First-principles data

CoPS4, two-dimensional structure
functional: DFT-HSE06
electron affinity χ: 4.4 eV

BiSbSe3, sheet, +1% biaxial strain in its plane
functional: DFT-PBEsol
electron affinity χ: 5.2 eV

In3GaSe4, two-dimensional structure, in-plane εxx = εyy = +4%
functional: DFT-PBEsol
electron affinity χ: 4.8 eV

BiSbSeTe2, sheet, +4% biaxial strain in its plane
functional: r²SCAN+D3(BJ)
remark: doubtful
electron affinity χ: 4.9 eV

As2Sb2Se3Te3, sheet
functional: DFT (LDA)
remark: doubtful
electron affinity χ: 4.9 eV

BiSb3Se2Te4, two-dimensional structure
functional: TPSS
electron affinity χ: 4.3 eV

Ge2SSe, sheet, +1% biaxial strain in its plane
functional: DFT-PBE
remark: doubtful: it relaxed to a cell whose proportions differ from the given one's by over 8%
electron affinity χ: 3.6 eV

SnPbSSe, two-dimensional structure, in-plane εxx = εyy = -1.5%
functional: DFT (LDA)
remark: doubtful
electron affinity χ: 3.6 eV

gallium monosulfide, two-dimensional structure
functional: DFT-PBE
electron affinity χ: 3.9 eV

GaGe2SbS5, two-dimensional structure
functional: DFT-PBE
remark: doubtful
electron affinity χ: 4.5 eV

Sb2S3, sheet
functional: PBE0@PBE
electron affinity χ: 3.6 eV

PTeAsSe2, two-dimensional structure
functional: DFT-HSE06
remark: doubtful: the step to a band edge, which was taken from another method's bands, may not hold here
electron affinity χ: 4.6 eV

Sc2As2SeS3Te2, two-dimensional structure, constrained to the Sc2Sb2SeS3Te2 lattice
functional: RPBE
remark: doubtful
electron affinity χ: 4.7 eV

ZrSSe, sheet, on the lattice of SnSSe
functional: DFT-HSE06
electron affinity χ: 5.0 eV

Bi4S3Te3, two-dimensional structure, in-plane εxx = εyy = +1.6%
functional: PBE+D3(BJ)
electron affinity χ: 5.1 eV

PbO, sheet, +1% uniaxial strain along a shortest lattice vector
functional: DFT-r2SCAN
electron affinity χ: 1.9 eV

Bi4Se3Te3, two-dimensional structure
functional: revTPSS
remark: doubtful
electron affinity χ: 4.6 eV

stannic sulfide, two-dimensional structure, in-plane εxx = εyy = +0.75%
functional: HSE06@PBE
electron affinity χ: 4.9 eV

germanium(II) telluride, two-dimensional structure, in-plane εxx = εyy = -3%
functional: HSE06@PBE
electron affinity χ: 3.3 eV

Hf2ZrS3Se3, two-dimensional structure
functional: HSE06@PBE
electron affinity χ: 4.7 eV

Sc2Se2Te, two-dimensional structure, in-plane εxx = εyy = +2.4%
functional: PBE+SOC
electron affinity χ: 4.5 eV

Cd3ZnBr8, two-dimensional structure, constrained to the Cd3ZnCl8 lattice
functional: RPBE
electron affinity χ: 3.0 eV

HfZrAs2I2, two-dimensional structure
functional: DFT-r2SCAN
remark: doubtful
electron affinity χ: 3.6 eV

Bi6SSe2Te6, two-dimensional structure
functional: DFT-PBE
remark: doubtful
electron affinity χ: 4.4 eV